Calculated properties

LaBiTe3 (R3m) by optB86b-vdW → volume 36.5 Å3/atom
TlCuO (C2/c) by r2SCAN+U → volume 19.5 Å3/atom